DFT results

- NiMo in P4/mmm, No. 123: SevenNet-l3i5 (machine-learned potential) G_Hill 57.19 GPa, VRH Young's modulus 160.7 GPa, elastic stiffness coefficient c11 345.0 GPa, elastic stiffness coefficient c12 278.9 GPa, elastic stiffness coefficient c13 237.1 GPa, elastic stiffness coefficient c33 337.5 GPa
- FeGa2F9 in P-3m1: PET-OMat-S (machine-learned potential) G_Hill 51.53 GPa, VRH Young's modulus 132.6 GPa, elastic stiffness coefficient c11 169.4 GPa, elastic stiffness coefficient c12 57.73 GPa, elastic stiffness coefficient c13 83.84 GPa, elastic stiffness coefficient c33 143.3 GPa
- Sn4Cu2AuCo in P3m1, No. 156: PET-OMat-S (machine-learned potential) G_Hill 28.03 GPa, VRH Young's modulus 75.68 GPa, elastic stiffness coefficient c11 110.8 GPa, elastic stiffness coefficient c12 71.09 GPa, elastic stiffness coefficient c13 65.05 GPa, elastic stiffness coefficient c33 132.5 GPa
- GaAlIn2O6 in R3, No. 146: DFT (PBE) G_Hill 76.63 GPa, VRH Young's modulus 201.0 GPa, highest Γ-point phonon frequency of the simulation cell 625.9 1/cm, energy of mixing ΔE_mix (reference states: InAlO3 and InGaO3, both in space group R32) -1.175 meV/atom, Hill-averaged Poisson ratio 0.312, longitudinal sound speed in the polycrystalline material 6.707 km s⁻¹
- Hf4WC5 in Immm: PET-MAD-S 1.6 (machine-learned potential) G_Hill 166.5 GPa, VRH Young's modulus 407.6 GPa, highest Γ-point phonon frequency of the simulation cell 644.0 1/cm
- CdMgCl4 in C2/m, No. 12: MACE-MPA-0+D3(BJ) (machine-learned potential) G_Hill 14.46 GPa, VRH Young's modulus 36.43 GPa, Hill-averaged Poisson ratio 0.259
- HfTiN in Pmn21: SevenNet-l3i5 (machine-learned potential) G_Hill 86.35 GPa, VRH Young's modulus 224.5 GPa
- Zn2Mg2CoO5 in Imm2, No. 44: rigid-ion Morse (force field) G_Hill 104.3 GPa, VRH Young's modulus 260.9 GPa, highest Γ-point phonon frequency of the simulation cell 668.4 1/cm, energy of mixing ΔE_mix (reference states: CoZn4O5 and CoMg4O5, both in space group Immm) 1.437 meV/atom
- ScInAl4N6 in Cm: PET-OMAD-S+D3(BJ) (machine-learned potential) G_Hill 81.67 GPa, VRH Young's modulus 212.6 GPa, highest Γ-point phonon frequency of the simulation cell 773.0 1/cm, energy of mixing ΔE_mix (reference states: InAl2N3 and ScAl2N3, both in space group Cm) 0.709 meV/atom, Hill-averaged Poisson ratio 0.302, longitudinal sound speed in the polycrystalline material 8.259 km s⁻¹
- B3 aluminum monophosphide: DFT (PBE) G_Hill 47.17 GPa, VRH Young's modulus 118.9 GPa, elastic stiffness coefficient c11 125.8 GPa, elastic stiffness coefficient c12 61.34 GPa, elastic stiffness coefficient c44 60.88 GPa, Hill-averaged Poisson ratio 0.261
- Li3NaI4 in Pm-3m, No. 221: DFT (PBE) G_Hill 12.35 GPa, VRH Young's modulus 30.60 GPa, highest Γ-point phonon frequency of the simulation cell 181.4 1/cm, Hill-averaged Poisson ratio 0.238, longitudinal sound speed in the polycrystalline material 3.050 km s⁻¹, transverse sound velocity v_t of the polycrystalline aggregate 1.788 km s⁻¹
- Eu4Se3S in Pm-3m, No. 221: MACE-MPA-0 (machine-learned potential) G_Hill 30.87 GPa, VRH Young's modulus 75.59 GPa, highest Γ-point phonon frequency of the simulation cell 164.7 1/cm, energy of mixing ΔE_mix (reference states: EuS and EuSe, both in space group Fm-3m) 18.32 meV/atom, Hill-averaged Poisson ratio 0.224, longitudinal sound speed in the polycrystalline material 3.647 km s⁻¹